Simulation summary

Q: What does r2SCAN meta-GGA give for marcasite-type FeP2 (Pnnm, no. 58) (+4.5% biaxial strain parallel to (001))?
A: The energy relative to the unstrained cell is 70.82 meV/atom and the mean in-plane stress, positive in tension is 18.33 GPa.

Task: estimate the r2SCAN meta-GGA result for FeCo2NiB2 (Cm) (+3.6% shear strain between [010] and [100]).
Answer: density of states within about 0.2 eV of the Fermi level 0.675 states/eV per atom, spin polarisation near the Fermi level -66.37 % and largest spin moment on one atom 2.455 μB